Calculated properties

r2SCAN gives orthorhombic LuTiGe4 [#38] (remark: without LO-TO splitting) a highest optical phonon frequency at Γ of 255 cm⁻¹.
LDA predicts that tetragonal Ni2CuPb [#139] (remark: without LO-TO splitting) has a highest optical phonon frequency at Γ of 224 cm⁻¹.